Calculations on the (1 1 0) cubic RuSr2H6 surface (space group #225) (t_film = 8.0 Å) with HSE yield an electron affinity (EA) of 1.89 eV.
Calculations on the (0 1 0) monoclinic Ga4N2PAs surface (space group #8) (t_film = 5.3 Å) with GGA-PBEsol yield an electron affinity (EA) of 4.49 eV.
With HSE12s+SOC, we obtain for the (0 0 1) monoclinic SrGeN2 surface (space group #14) (t_film = 10.5 Å) an electron affinity (EA) of 1.34 eV.
With BEEF-vdW, we obtain for the (1 0 1) tetragonal Rb2TeBr4I2 surface (space group #87) (t_film = 19.1 Å) an electron affinity (EA) of 4.12 eV.